Computed values

CoNiPt4 (No. 123); r2SCAN meta-GGA; polycrystalline transverse sound velocity: 2.378 km s⁻¹; elastic Debye temperature θD: 329.4 K
Mg4SiGeO8 (P3m1); rigid-ion Morse (force field); polycrystalline transverse sound velocity: 3.762 km s⁻¹; elastic Debye temperature θD: 561.2 K